Q: What does r2SCAN+rVV10 give for polar orthorhombic (Pca21) HfO2 with Y on 6.25% of the cation sites and compensating vacancies on 1.56% of the O sites ((111) film at -3% biaxial strain, one quasi-random Hf30Y2O63 cell)?
A: The average Bader charge of Y is 2.23 e, the average Bader charge of Hf is 2.72 e and the average Bader charge of O is -1.36 e.

Task: estimate the r2SCAN result for an In atom (neighbours O at 2.04, 2.10, 2.12 and 2.23 Å; H at 1.77 Å; nearest metal Zn at 2.99 Å; 1.77 Å from the defect) at an O vacancy holding one H (charge +1; as H on metal; the missing O was bonded to 4 In; nearest metals In at 2.0 Å, In at 2.3 Å, In at 2.4 Å, In at 2.4 Å and In at 3.4 Å) in amorphous In-Ga-Zn-O (In:Ga:Zn = 3:1:2) (remark: not checked against measurements; a learned potential made the glass; the structure isn't a minimum in HSE06; includes a lasting rearrangement of the glass; without the cell's charged background, about 0.2 eV higher per unit of positive charge; with the core hole its sign may differ).
Answer: In 1s XPS binding energy shift (initial-state approximation) referenced to the mean of all In sites in the defect-free film 0.20 eV and initial-state In 1s core-level binding energy shift relative to the same atom in the defect-free structure 0.41 eV

Task: estimate the HSE06 on r2SCAN geometries result for an O atom (bonded to 3 In; 2.91 Å from the defect) at an O vacancy holding one H (charge -1; as H on metal; the missing O was bonded to 3 In; nearest metals In at 1.5 Å, In at 2.1 Å, In at 2.4 Å, Zn at 2.4 Å and In at 3.6 Å) in amorphous In-Zn oxide (In:Zn = 2:1) (remark: such values missed their lab check; a learned potential made the glass; it may ionize in a larger cell; metals trap two of the electrons, and in HSE06 such forms are almost never as stable as charge +1; includes a lasting rearrangement of the glass).
Answer: ¹⁷O quadrupole coupling constant (C_Q) 5.70 MHz

Q: What does RPBE//rev-vdW-DF2 give for CH<sub>2</sub>OH adspecies on the Si termination of tetragonal WSi<sub>2</sub>(112) (remark: the same calculation in rev-vdW-DF2 missed its lab check)?
A: The E<sub>form</sub> (ref. CH<sub>4</sub>(g), H<sub>2</sub>O(g), H<sub>2</sub>(g)) is 1.09 eV.